According to r2SCAN+rVV10, GaSiSe in R-3m has a density of 4.22 g/cm³, an energy above competing phases of 4 meV/atom and a cohesive energy of 3.96 eV/atom.